DFT results

| Formula | Space group | System | Method | Theoretical maximum bandgap in the neighbourhood of the Fermi energy [eV] | Theoretical E_LUMO − E_HOMO [eV] |
|---|---|---|---|---|---|
| Ba2Cu2SSe2 | C2/m, monoclinic | point defect Se_S^0, 28-atom supercell | HSE06 | 1.988 | 1.988 |